DFT results

Within DFT-PBEsol, tetragonal AlBAs2 [P-4m2] (remark: doubtful) is found to have a mean distance from the Al site to its 4 nearest neighbours of 2.406 Å.